In the lab, bulk CeSb (Fm-3m) shows a band gap of 0 eV (a metal, no gap). Calculations on a CeSb(001) slab (Fm-3m) (film thickness 6.3 Å) with PBEsol+SOC yield a calculated electronic band gap of 0.0 eV. With DFT (r2SCAN), we obtain for Cu$_2$InAlSe$_4$ (Fmm2) a lattice parameter a of 8.053 Å, a lattice constant b of 8.051 Å, a c-axis lattice parameter of 11.35 Å, a calculated density of 5.278 g/cm^3, a ⟨d$_{NN}$⟩ of 2.438 Å and an In–neighbour distance averaged over the 4 closest atoms of 2.618 Å. Calculations on Ga$_{Co}$ in Mg$_2$FeCo$_3$ (R-3m) (1 of 12 replaced) with PBEsol+DMFT yield a largest paramagnetic-state d-shell local moment at long times of 1.970 Bohr magnetons and a highest instantaneous on-site magnetic moment of the d electrons of 2.384 Bohr magnetons. Calculations on the (11-20) surface of SrGeF6 (R-3m) (10.7 Å film) with DFT (LDA) yield an electron affinity of 4.0 eV. With DFT-PBEsol, we obtain for In3Ga5P4As4 (Cm) a formation energy from the elements of -0.3 eV atom⁻¹. Calculations on Ca$_3$Hf$_2$TaN$_6$ (C2/m) with DFT (r2SCAN) yield a formation energy from the elements of -1.7 eV atom⁻¹. Calculations on a CoPt$_2$(001) slab (Cmcm) (film thickness 9.5 Å) with DFT (r2SCAN) yield a vacuum work function of 5.2 eV. With DFT (r2SCAN), we obtain for the (110) surface of La5AgIn4 (P4/mmm) (5.2 Å film) a mean density of states in a window of roughly ±0.2 eV centred on E$_F$ of 1.010 states/eV per atom. With r²SCAN+D3(BJ), we obtain for Sb$_{Te}$ in WMoSe$_3$Te (P-3m1) (1 of 8 replaced) a lattice parameter a of 3.355 Å, a c-axis lattice parameter of 26.60 Å, an average of the 3 shortest interatomic distances from the doping site of 2.758 Å and a relative change in volume per atom of -0.308 %. With OFR2, we obtain for In2Se (C2/m) a mean density of states in a window of roughly ±0.4 eV centred on E$_F$ of 0.188 states/eV per atom. Calculations on Hf2Zr3N4 (P-3m1) with MACE-MPA-0 (machine-learned potential) yield a mean atomic volume of 13 A^3/atom. Calculations on a neutral O interstitial in MnSb4Se7 (C2/m) (36-atom cell, from the pure elements) with hybrid DFT (HSE06) (remark: not the ground state; doubtful: it includes the strain energy of another functional's geometry) yield a defect formation energy of 0.0 eV. Calculations on Ti$_{V}$ (next to 8 V) in V$_7$Co (Im-3m) (1 of 28 replaced) with hybrid DFT (HSE06) yield a mean density of states in a window of roughly ±0.4 eV centred on E$_F$ of 0.916 states/eV per atom. With rVV10, we obtain for a sheet of NiO2 (R-3m) (3 layers) an ionization potential (IP) of 8.1 eV. Calculations on a LiSrBi(100) slab (P4/nmm) (film thickness 12.0 Å) with PBEsol+D3 yield an electron affinity of 3.2 eV. With MACE-MPA-0 (machine-learned potential), we obtain for TaTiW$_2$Mo$_2$ (I4/mmm) a mean atomic volume of 16 A^3/atom. Calculations on a Nb$_2$Te$_3$(100) slab (C2/m) (film thickness 12.4 Å) with DFT-PBEsol yield a ⟨d$_{NN}$⟩ of 2.764 Å, a slab thickness between the outermost nuclei of 10.25 Å and a shortest interatomic contact of 2.686 Å. With rev-vdW-DF2, we obtain for Pd$_5$Sn (R32) a formation energy from the elements of -0.2 eV atom⁻¹. With rVV10, we obtain for CaCdI$_4$ (C2/m) a calculated electronic band gap of 1.9 eV. Calculations on GaAlSb$_2$ (I-42d) with hybrid DFT (HSE06) yield a calculated maximum bandgap in the neighbourhood of the Fermi energy of 1.452 eV and a calculated gap between the highest occupied and lowest unoccupied levels of 1.452 eV. Calculations on Y$_3$NbO$_7$ (C222$_1$) with DFT-PBEsol yield a formation energy from the elements of -3.5 eV atom⁻¹. With hybrid DFT (HSE06), we obtain for TiNbRh$_6$In$_4$ (I4/mmm) a K$_0$ of 177 GPa. Calculations on Zr2Ru3NiSi2Ge (Amm2) with DFT-PBEsol yield a calculated electronic band gap of 0.0 eV. Calculations on CaZnAs (C2/m) with DFT (r2SCAN) yield a lattice parameter a of 10.03 Å, a lattice constant b of 4.215 Å, a c-axis lattice parameter of 6.534 Å, a calculated density of 4.407 g/cm^3, a ⟨d$_{NN}$⟩ of 2.678 Å and a lattice angle β of the conventional cell of 100.3 deg.